compound & symmetry & functional & result \\
\hline
CaGa$_2$Sb$_2$ & No. 166 & r²SCAN+rVV10 & reflectance at 450 nm 50 %; reflectance at 550 nm 46 %; reflectance at 633 nm 44 %; reflectance at 650 nm 44 % \\
CF$_3$La$_6$N$_2$ & No. 12 & r²SCAN & real part of the relative permittivity at 633 nm -2.9; absorptive part ε$_2$ of the complex permittivity for 633 nm light 4.1 \\
Br$_2$O$_5$Sc$_2$Sr$_3$ & No. 139 & HSE06 & calculated direct gap E$_g$^dir 6.01 eV; calculated E$_{gap}$ with SO coupling 5.80 eV \\
AgBr$_6$CdSc & No. 163 & r²SCAN+rVV10 & E_above_hull 29 meV/atom; cohesion energy 3.24 eV per atom; mass density 4.90 g/cm3 \\
Cl$_8$Pa$_2$Te & No. 12 & r²SCAN+rVV10 & NN Pa–Cl separation 2.48 Å; NN Pa–Te separation 2.92 Å \\
CaCuLuSSe$_2$ & No. 63 & r²SCAN & NN Cu–S separation 2.35 Å; NN Cu–Se separation 2.44 Å; NN Lu–S separation 2.73 Å; NN Ca–S separation 2.88 Å \\
BaLi$_2$O$_7$Pu$_2$ & No. 139 & r²SCAN & ΔE$_f$ -2.86 eV per atom \\
AlMn$_3$Ti$_4$ & No. 123 & r²SCAN & D(E$_F$) 0.52 per eV per atom \\